According to DFT-PBEsol, MnV3Zn2O8 (R-3m) ((0001) in-plane biaxial strain of +1.5%) has a magnetic moment per atom of 0.70 μB per atom.
At the DFT-PBEsol level, MgZnGaAl2 (I4mm) shows a density of electronic states g(E) within roughly 0.2 eV on either side of the Fermi level of 0.238 states/eV per atom.
At the rMS-RPBEl level, MnAu3NaTe4 (P-43m) shows a spin polarization near the Fermi level of 24.09 % and a maximum site-projected spin moment of 3.813 Bohr magnetons.
According to DFT-PBEsol, CuAg2Co (P4/mmm) has a density of electronic states g(E) within roughly 0.2 eV on either side of the Fermi level of 0.864 states/eV per atom, a Hill-averaged shear modulus GH of 49.33 GPa, an isotropic Young's modulus in the Voigt–Reuss–Hill (VRH) scheme of 133.1 GPa, an elastic stiffness c11 of 234.0 GPa, an elastic stiffness c12 of 91.53 GPa and an elastic stiffness c13 of 125.7 GPa.
According to DFT-PBEsol, TiVCr2N4 (P2/m) (remark: doubtful: it relaxed to a cell whose proportions differ from the given one's by over 8%) has a density of electronic states g(E) within roughly 0.4 eV on either side of the Fermi level of 0.555 states/eV per atom, a spin polarization near the Fermi level of 13.33 %, a maximum site-projected spin moment of 2.239 Bohr magnetons and an energy per atom referenced to the Pmmm atomic arrangement of -3.978 meV atom⁻¹.
According to MS-PBEl, NiPd5 (P-62m) has a magnetic moment per atom of 0.46 μB per atom.
At the DFT-PBEsol level, Pd5Si (Cmmm) shows a density of electronic states g(E) within roughly 0.2 eV on either side of the Fermi level of 0.545 states/eV per atom.
At the DFT-PBEsol level, Zn3CdMg3O7 (R3m) ((0001) in-plane biaxial strain of -2.4%) shows a mh* (harmonic average over directions) of 0.581 m_e, a total energy per atom referenced to zero strain of 10.75 meV atom⁻¹ and a mean in-plane stress (negative in compression) of -5.672 GPa.